Calculated properties

DD-PBE0 on HSE06 geometries gives Mo on Si's site in 4H-SiC (P63mc) (4H polytype, charge 0, spin 1, on the quasi-cubic site of Si, about C3v symmetry, nucleus: C with 4 Si at 1.87 to 1.90 Å, 4.76 Å from the atom with the most spin, mean of 6 alike) a ¹³C Fermi contact term a of 1.43 MHz, a dipolar part of the ¹³C hyperfine interaction, (A∥ − A_iso)/2 of 0.18 MHz and a site spin magnetisation (Voronoi-cell integration) of 0.002 electrons.